Computed values

[DFT-HSE06] Ge₄SeS₃ (P1̄), Siᵢ, an ordered alloy, with the pure elements as reservoirs (remark: a lower state may be missing; not checked against measurements): formation energy ΔEf with the Fermi level at the center of the bandgap = 2.13 eV, favored charge state for the Fermi level at the gap center = 2 e, formation energy E_f of the defect with charge +4 for a Fermi level at the top of the valence band = 0.14 eV, formation energy E_f of the defect with charge +2 for a Fermi level at the top of the valence band = 0.50 eV, formation energy E_f of the defect with charge -2 for a Fermi level at the top of the valence band = 3.84 eV
[rev-vdW-DF2 with HSE06 band edges] Ge₄Se₃S (P1̄), Bi_Se, an ordered alloy, on the 2i site with 3 Ge neighbours at a mean 2.57 Å, with the pure elements as reservoirs (remark: not checked against measurements): formation energy ΔEf with the Fermi level at the center of the bandgap = 1.65 eV, favored charge state for the Fermi level at the gap center = -1 e
[rev-vdW-DF2 with HSE06 band edges] Zn₃MgSe₄ (P4̄3m), Sb_Mg, an ordered alloy, with the pure elements as reservoirs (remark: not checked against measurements): formation energy ΔEf with the Fermi level at the center of the bandgap = 3.41 eV, favored charge state for the Fermi level at the gap center = 1 e
[rev-vdW-DF2 with HSE06 band edges] MgZn7Se8 (F-43m), K on Mg's site, an ordered alloy, with the pure elements as reservoirs (remark: not converged with the cell's size; not checked against measurements): formation energy ΔEf with the Fermi level at the center of the bandgap = 2.77 eV, favored charge state for the Fermi level at the gap center = -1 e